Calculated properties

[Mo(C2H6O7P2)(H2O)4]⁺ cation in water, octahedral, quartet, ligand bound by 2 phosphoryl O, protonated at alcohol O and phosphoryl O ×2; ligand, in any protonation state: 1-hydroxyethane-1,1-diphosphonate by ωB97M-V/SMD//B3LYP-D4 with no outer waters -> IAO charge on Mo 1.51 e, net IAO charge of the 1-hydroxyethane-1,1-diphosphonate ligand -1.19 e, IAO group charge averaged over the water ligands 0.17 e, most positive IAO partial charge among the hydrogen atoms 0.448 e, Mo spin population 2.85